r2SCAN+rVV10 predicts that the etch step (*Si)SiI3 + HF(g) → *SiH + SiI3F(g) (HF breaking the last Si-Si back bond) on (111)-oriented silicon in which every top surface atom carries one H atom (1.15 nm² supercell) has a change in the slab's outward dipole per simulation cell on going from the unreacted surface to the saddle point of -0.12 e Å, a Hirshfeld charge on the reacting F atom at the transition state of -0.14 e, a Hirshfeld charge on the reacting H atom at the transition state of 0.02 e and a post-reaction outward dipole of the simulation cell minus that of the pre-reaction surface (any gas-phase product excluded) of 0.14 e Å.

RPBE ΔSCF on r2SCAN+rVV10 geometries predicts that a C atom (in CO; bonded to O, and to 3 Cu of the surface; one of 2 alike) of the adsorbed product of the step Co(C5H5)(CO)* → Co(C5H5)* + CO* (earlier: CoCp(CO)2 dissociates at its bond to CO) on clean Cu(111) (surface concentration Γ = 1.14 nm⁻²) (remark: not checked against measurements; may be in another magnetic state; the product may have lower forms) has a C 1s binding energy plus the adsorbate-free surface's work function, minus the 1s binding energy of C bonded to O and Co in gas-phase CoCp(CO)2 of -2.40 eV.

LAK on r2SCAN geometries gives an H atom (of a hydroxyl; nearest O at 0.984 and 1.76 Å; its O has Zn at 1.97 Å (which has 4 O), Zn at 2.06 Å (4 O), Ga at 2.10 Å (5 O)) at interstitial H (charge +1; as a hydroxyl; nearest metals Zn at 2.3 Å, Zn at 2.5 Å, Ga at 2.7 Å, Ga at 3.0 Å and In at 3.0 Å) in amorphous InGaZnO4 quenched at 270 K/ps (remark: such values missed their lab check, which had only other elements; a learned potential made the glass) a ²H quadrupolar coupling constant (C_Q) of 0.235 MHz and a quadrupole asymmetry parameter η of 0.06.

rev-vdW-DF2 predicts that the reaction chd* → cyclo[CH2CHCHCHCHCH]* + H* on Rh(111) precovered with 1.9 (EtCp) per nm² (1.57 nm² cell, chd: 1,3-cyclohexadiene) (remark: this method missed its lab check on clean surfaces' barriers; any barrier to entering the layer is left out) has a transition-state level on the energy profile, with the gas-phase reactant as zero of -1.70 eV.

HSE06-D3(BJ) predicts that the band of the symmetric C-H stretch of CH3 bonded to Si (3 modes per cell) at the reacting site after the step O-H* + SiMe3(NMe2) → O-SiMe3* + HNMe2 on hydroxylated α-quartz SiO2(10-10) with 7.6 vicinal Si–OH per nm² (1.3 nm² supercell) (remark: not checked against measurements; the product may have lower forms) has an I_IR per cell (E ⊥ surface) of 8.0 km/mol.

transition-state theory with Eckart tunneling on ωB97M-V//ωB97X-D3(BJ) predicts that gas-phase ligand exchange between SiH2I2 and Al(C2H5)3 to form SiH2ICH2CH3 and Al(C2H5)2I (remark: not checked against measurements) has a decadic logarithm of the fraction of reactive collisions in the infinite-pressure limit at 100 °C of -14.5, a decadic logarithm of the fraction of reactive collisions in the infinite-pressure limit at 200 °C of -12.9, a decadic logarithm of the fraction of reactive collisions in the infinite-pressure limit at 300 °C of -11.8 and a decadic logarithm of the fraction of reactive collisions in the infinite-pressure limit at 400 °C of -11.0.

HISS predicts that V_Si near the interface of HfO2/SiO2 on Si(110) (0.6 Å into the Si from interface 4, the lower (110) face of Si against SiO2, at a site bonded to 1 O + 3 Si, Fermi level at the VBM of Si, against Si) (remark: one site in one model; the defect moves or rebonds away from this site; includes a wider rearrangement of the stack; not converged with the cell's size; not checked against measurements) has a ΔE_f, charge state -2 of 6.60 eV.

RPBE predicts that Ga2O3 (C2/m) (β-gallia-type structure, axes b < c < a, β = 104°, in compression along [001], other stresses relaxed) (remark: past the first instability in r2SCAN) has a compressive true stress σ_true at 12% compressive strain of 27.7 GPa, a compressive true stress σ_true at 14% compressive strain of 33.7 GPa, a compressive true stress σ_true at 16% compressive strain of 40.2 GPa, a compressive true stress σ_true at 18% compressive strain of 47.9 GPa, a compressive true stress σ_true at 20% compressive strain of 56.5 GPa and a compressive true stress σ_true at 22% compressive strain of 65.8 GPa.

r2SCAN+rVV10 gives the reaction Si-O + HBr → Si-Br + H-O of one molecule with one Si-O bond in FSG dielectric (SiOF) with [F] = 7 at.% (Si36F8O68) (at one 1.62 Å bond picked for a low transition state, with the attacked Si bonded to 1 F and 3 O, and the leaving O to 2 Si at an angle of 122° to the bond, in the product) (remark: the glass is a bond-switching model; the attacked bond doesn't fully break) a Si–O distance (attacked atom to leaving atom) of 2.03 Å, a distance from the molecule-derived Br to the attacked Si site of 2.26 Å, a distance between the Br of the molecule and the transferred H of 2.42 Å and an O(leaving)–H(transferred) distance of 0.97 Å.

r2SCAN gives a Si dopant on an In site complexed with a Ga dopant on an In site in cubic diindium trioxide (charge +1, C1 symmetry, further mode above the host's phonon bands: the 2nd highest of 2, largest on an O with 1 Ga, 2 In and 1 O as neighbours) a ν_harm of 660 cm⁻¹.

HSE06 gives a Si atom (bonded to 3 O at 1.60 to 1.63 Å and 1 N at 1.80 Å; bonded to the added N; 1.3 Å into the amorphous SiO2 from the interface) at an O vacancy with added N (charge +2; spin moment 1 μB; 0.3 Å into the amorphous SiO2 from the interface) in a stack of (001)-oriented monoclinic HfO2 on amorphous SiO2 (remark: one small model of the interface; includes a wider rearrangement of the stack; atoms move off their sites) a ground-state intrinsic atomic orbital (IAO) charge on the silicon atom of 1.73 e.

HSE06 predicts that an arsenic dangling bond with two Ga neighbours and one Al neighbour plus an added F atom, near an Al2O3/GaAs(001) (As-terminated) interface (1.0 Å inside GaAs from interface 2, where its bottom As-terminated (001) surface meets Al2O3) (remark: one site in one model; the site was built around H, so may be tight; a lower structure may be missing; the passivant also bonds to other atoms; not checked against measurements) has an E_b vs. free F atom (E_F = E_V of GaAs, positive when bound) of 2.83 eV.

ωB97M-V//ωB97X-D3(BJ) gives the gas-phase ion-pair formation e⁻ + SbCl3(OMe2) → SbCl2(OMe2)⁺ + Cl⁻ + e⁻ (remark: not checked against measurements) a thermodynamic threshold energy at 0 K of 6.51 eV.

r2SCAN+rVV10 gives a loss peak (mostly the B-F stretch of F bonded to B) in the infrared difference spectrum (after less before, reacting groups only, field normal to the surface, 20 cm-1 line width) of the step F* + BF2* → BF3 (earlier: BF3 dissociates at its bond to F) on clean Mo(110) (1.1 nm² supercell) (remark: such values missed their lab check in r2SCAN+rVV10; the product may have lower forms) a ν̃_harm of 1210 cm⁻¹.

r2SCAN+rVV10 gives an antipolar o-ZrO2 (001) film (Pbca, freestanding, 6 cation layers thick) (indexed on a 10.1 × 5.3 × 5.1 Å cell, bare, doped with 2 N for O and 1 O vacancy per 53 Å² cell, dopants in the second cation layer) (remark: not checked against measurements; includes a lasting rearrangement of the host; includes a move of the O vacancy to the surface; the k-mesh can miss a band edge) a dopant-side surface ionization potential of 7.43 eV, an ionization potential on the side away from the dopants of 6.72 eV, an electron affinity of the surface near the dopants of 3.83 eV, a depth of the conduction band minimum below the vacuum level of the far face of 3.12 eV and a theoretical bandgap (counting any surface states) of 3.6 eV.

HSE06-D3(BJ)//r2SCAN+rVV10 gives the etch step (*Si)3CH + NF2(g) → (*Si)3C• + NHF2(g) (NF2• taking H) on hydrogen-terminated 4H-SiC(000-1) with one C-H bond per top-layer C atom (0.98 nm² supercell) (remark: this method missed its lab check on barriers; on the hexagonally stacked one of this polytype's two terraces; semilocal DFT tends to lower or remove radicals' barriers; the product is barely a minimum) a ΔE‡_rev (adsorbed products → TS) of 0.07 eV.